vacancy-compensated Ca-doped Pca2₁ Hf0.25Zr0.75O2, Ca on 6.25% of cation sites and vacancies on 3.12% of O sites, cell and ions relaxed to zero stress, single Zr23Hf7Ca2O62 SQS cell | DFT (LDA) (remark: not checked against measurements) | lattice constant a: 5.209 Å | lattice constant b: 5.011 Å | lattice constant c: 5.064 Å
bare GaAs(111)A(2×2) slab, reaction Si2H6(g) → SiH3* + SiH3* (dissociative adsorption; SiH3 goes to the Ga atom and SiH3 to the As atom) at two bonded surface atoms (bare Ga and bare As), in-plane supercell area 1.66 nm² | r2SCAN+rVV10 | length of the new Si-Ga bond in the product: 2.40 Å | length of the new Si-As bond in the product: 2.36 Å
pristine copper (100) substrate, N atom (in C6H18N3Ti; bonded to 2 C and Ti, and to Cu of the surface) of the adsorbed product of the step Ti(NMe2)4 → Ti(NMe2)3* + NMe2*, θ = 0.99 nm⁻² | r2SCAN on r2SCAN+rVV10 geometries (remark: the product may have lower forms) | Bader charge of N (ground state): -1.22 e | Bader charge of N (with the core hole, counting its charge): -1.19 e | adsorbate's gain of Bader electrons with the core hole (which overstates the charge transfer): 0.69
α-cristobalite SiO2(101) with 4.9 single silanols per nm², reaction O-W(NtBu)2(NMe2)* + NH2 → O-W(NtBu)2(NMeCH2)* + NH3 (hydrogen abstraction by a radical; following O-H* + W(NtBu)2(NMe2)2 → O-W(NtBu)2(NMe2)* + HNMe2; the grafted W is bonded to one O of the surface), 1.63 nm² cell | transition-state theory on r2SCAN+rVV10 (remark: not checked against measurements; depends by tenths of an eV on whether the radical is hydrogen-bonded; depends on whether the radical takes a hydrogen bond) | log10 of the rate constant of crossing the barrier in s⁻¹ (from the adsorbed state, 300 °C): 11.2
HZO (HfZrO4) [P21], K substituting for Hf, ordered phase of the alloy, optimal growth conditions for incorporation, chemical potentials of -2.19 eV (K) and -9.21 eV (Hf) relative to their elemental references | r2SCAN with HSE06 band edges (remark: not checked against measurements) | formation energy with Fermi level at valence band top (charge +3): 3.88 eV | formation energy with Fermi level at valence band top (charge +2): 3.76 eV | formation energy with Fermi level at valence band top (charge +1): 4.58 eV | formation energy with Fermi level at valence band top (charge 0): 5.76 eV | formation energy with Fermi level at valence band top (charge -1): 6.83 eV | formation energy with Fermi level at valence band top (charge -3): 9.93 eV
disilicon dinitride oxide (Si2N2O) [Cmc21], complex formed by P substituting for Si and F substituting for O, charge +1, spin 1/2, about C1 symmetry, nucleus: N with 1 P at 1.65 Å and 2 Si at 1.77 to 1.78 Å, 1.65 Å from the atom with the most spin | DFT-HSE06 | principal ¹⁴N hyperfine value (smallest in size): 9.05 MHz | principal ¹⁴N hyperfine value (middle in size): 9.31 MHz | principal ¹⁴N hyperfine value (largest in size): 32.1 MHz | core-polarization part of the isotropic ¹⁴N hyperfine coupling: -7.25 MHz
surface reaction Ta(CH3)3Cl2* → Ta(CH2)(CH3)2Cl2* + H* over Si-terminated TaSi2(10-12) with a preadsorbed H density of 13.8 per nm², slab cell with a surface area of 1.53 nm² | RPBE//rev-vdW-DF2 (remark: the surface itself rearranges; it binds differently on the clean surface) | energy of the transition state less that on the clean surface, both relative to the gas: 1.22 eV
a-ZrO2 on a-Al2O3, O atom (bonded to 3 Zr at 1.99 to 2.24 Å; 2.4 Å from the defect's centre; 0.7 Å into the amorphous ZrO2 from the interface) at an O vacancy (charge -1; spin moment 1 μB; 1.9 Å into the amorphous ZrO2 from the interface) in a stack | PBEsol ΔSCF on HSE06 geometries (remark: atoms' shifts narrowly missed their lab check; one small model of the interface) | initial-state part of the O 1s shift (relative to the same atom without the defect): 0.11 eV | final-state (screening) part of the O 1s shift (relative to the same atom without the defect): -0.20 eV
alpha-alumina, Al self-interstitial, total spin moment of 0 μB in the -1 charge state and 1 μB in the -2 charge state, with a metastable structure in the -1 charge state | HISS (remark: a lower electronic state was found; such values missed their lab check) | vertical photoionization energy (electron release from charge -2): 3.43 eV | vertical emission energy if radiative (hole capture at charge -2): 6.02 eV
cassiterite (tin dioxide), Al substituting for Sn, total magnetic moment 2 μB for q = +1 and 1 μB for q = 0 | HISS (remark: such values missed their lab check) | vertical emission energy if radiative (electron capture at charge +1): 1.61 eV | vertical photoionization energy (hole release from charge +1): 2.44 eV
hydroxylated (0001) face of La2O3 in the hexagonal phase with an areal density of 10.0 OH per nm², band of the O-H stretch of weakly hydrogen-bonded OH bonded to three La (the higher in wavenumber of 2 such; one mode per cell) at the reacting site before the step O-H* + O-HfCl3* → (O)2HfCl2* + HCl (earlier: HfCl4 binds at O-H and loses Cl as HCl), 1.2 nm² per periodic cell | DFT-PBEsol (remark: one of several forms of this termination) | mean length of the stretching bonds: 0.978 Å
NbF5 on Si-terminated NbSi2(10-12) with 7.8 Cl atoms per nm² preadsorbed, slab cell with a surface area of 1.53 nm² | rev-vdW-DF2 (remark: the surface itself rearranges; the layer rearranges into a lower form than its reference; the layer has a lower arrangement that the search missed) | net Bader charge on the adsorbate: -0.12 e | work function change on adsorption: 0.32 eV | highest harmonic wavenumber of the adsorbate: 698 cm-1
amorphous In-Ga-Zn-O (In:Ga:Zn = 3:2:1), O atom (bonded to 2 In and 1 Ga; to 3 In and 1 Ga without the defect; 3.86 Å from the defect) at an O vacancy (charge 0; the missing O was bonded to 3 In; nearest metals In at 1.9 Å, In at 1.9 Å, In at 2.5 Å, In at 3.0 Å and Ga at 3.4 Å) | HSE06 on r2SCAN geometries (remark: such values missed their lab check; a learned potential made the glass) | quadrupole coupling C_Q of ¹⁷O: 6.18 MHz
the aqueous cleavage of the Si-N bond of SiCl(OH)2-NHSiH3 (a cluster model of nitride with leftover Cl) by H3PO4 with H3O⁺, 3 further explicit waters, etchant at 1 mol/L, its parts already together, associative path | LC-ωPBE-D3(BJ)/SMD//B3LYP-D4 (remark: this method missed its lab check; ωB97M-V's Si-N barriers are far below those from measured etch rates) | Gibbs energy barrier at 25 °C (largest rise from the reactants or any minimum reached first): 32.6 kJ/mol | log10 of the Eyring rate per bond in s⁻¹ (25 °C, 1 mol/L of preassociated etchant): 7.1
the aqueous cleavage of the Si-O bond of Si(CH2CH2CF3)(OH)2-OSiH3 (a cluster model of a low-k film or a silane's monolayer) by H3PO4, 3 further explicit waters, etchant at 1 mol/L, associative path | LC-ωPBE-D3(BJ)/SMD//B3LYP-D4 (remark: this method missed its lab check; a lower path may exist) | Gibbs energy barrier at 25 °C (largest rise from the reactants or any minimum reached first): 76.3 kJ/mol | log10 of the Eyring rate per bond in s⁻¹ (25 °C, 1 mol/L of etchant): -0.6
NH2 adsorbed on GaN(10-10), with one OH on each top Ga and one H on each top N, coverage 1.01 per nm², intact | r2SCAN+rVV10 | shortest hydrogen bond (N-H···O, from the adsorbate's H to the acceptor): 2.09 Å | largest change in N-H bond length on adsorption: 0.005 Å
In-Ga-O in the amorphous phase (In:Ga at. ratio 1:1), O atom (neighbours Ga at 1.84 Å (which has 4 O), Ga at 1.85 Å (4 O), In at 2.20 Å (6 O)), quenched sample no. 6, free of defects, convolved with a 1 eV broadening function, energies calibrated on the observed peak of ZnO | LAK with a full core hole on r2SCAN geometries (remark: not checked against measurements; a learned potential made the glass) | peak cross-section of the O K-edge absorption (1st of 3 peaks): 0.98 Mb | peak cross-section of the O K-edge absorption (2nd of 3 peaks): 0.98 Mb | peak cross-section of the O K-edge absorption (3rd of 3 peaks): 0.38 Mb
gaseous GeH2(AsH3), name: (arsine)dihydridogermanium | binary-encounter-Bethe (BEB) theory on G0W0 levels//ωB97X-D3(BJ) (remark: not checked against measurements) | total electron-impact ionization cross section at 10 eV: 0.580 Å² | total electron-impact ionization cross section at 12 eV: 1.56 Å² | total electron-impact ionization cross section at 15 eV: 3.33 Å² | total electron-impact ionization cross section at 20 eV: 6.13 Å² | total electron-impact ionization cross section at 30 eV: 9.31 Å² | total electron-impact ionization cross section at 50 eV: 10.9 Å²
clean rhenium (0001) surface, reaction N2H4 → NH2* + NH2* (dissociative adsorption), in-plane supercell area 1.05 nm² | transition-state theory on rev-vdW-DF2//r2SCAN+rVV10 (remark: r2SCAN+rVV10 missed its lab check on barriers) | log10 of the rate constant of crossing the barrier in s⁻¹ (from the adsorbed state, 100 °C): 10.0 | log10 of the rate constant of crossing the barrier in s⁻¹ (from the adsorbed state, 200 °C): 10.6 | log10 of the rate constant of crossing the barrier in s⁻¹ (from the adsorbed state, 300 °C): 11.1 | log10 of the rate constant of crossing the barrier in s⁻¹ (from the adsorbed state, 400 °C): 11.4
hydroxylated (-111) surface of monoclinic ZrO2 with 4.5 bridging OH groups per nm², surface Zr atom (bonded to 6 O, and to Br of the adsorbate; 1.5 Å below the adsorbate-free surface's top heavy atom; one of 2 alike) beside intact adsorbed HfBr4, θ = 0.75 nm⁻² | PBEsol ΔSCF on r2SCAN+rVV10 geometries (remark: its lab check passed, but had no case like this; its calibration, in a metal, may not carry over; a bond of the surface opens; less sure for a transition metal in a compound) | core-level Zr 3d5/2 binding energy (from the vacuum level of the adsorbate-free surface, calibrated to one measured line): 185.88 eV
Si(111), with one H on each top Si atom, etch step (*Si)3Si• + C2F6(g) → (*Si)3SiF + CF3(CF2)(g) (the dangling bond taking F from C2F6), 1.15 nm² cell | r2SCAN+rVV10 (remark: its k-points omit Γ, so the gap may be too wide) | highest occupied level of the slab (before the step, relative to vacuum): -5.06 eV | lowest unoccupied level of the slab (before the step, relative to vacuum): -3.96 eV | highest occupied level of the slab (after the step, with any gaseous product gone, relative to vacuum): -5.25 eV
gas-phase dissociation Mo(CO)(NH3)⁻ → Mo(NH3)⁻ (as loosely held pieces) + CO | ωB97M-V//ωB97X-D3(BJ) (remark: not checked against measurements; spin-contaminated) | dissociation energy at 0 K: 1.14 eV
wet-chemical oxidation of the Ge-H bond in GeH3-H with an aqueous H2SO5 solution, one-step oxidation by 1 molar preassociated etchant with 3 added explicit waters | LC-ωPBE-D3(BJ)/SMD//B3LYP-D4 (remark: this method missed its lab check; B3LYP-D4 and ωB97M-V disagree, so the saddle may be misplaced; ωB97M-V's barriers for Ge and SiGe are far above those from measured etch rates) | Gibbs energy barrier at 25 °C (largest rise from the reactants or any minimum reached first): 147.0 kJ/mol | log10 of the Eyring rate per bond in s⁻¹ (25 °C, 1 mol/L of preassociated etchant): -13.0
reaction Pt(MeCp)* + O* → Pt* + cyclo[C(CH3)(O)CHCHCHCH]* on Pt(111) | r2SCAN+rVV10//rev-vdW-DF2 (remark: this method puts whole depositions too far uphill) | reaction energy (each species adsorbed separately): 0.26 eV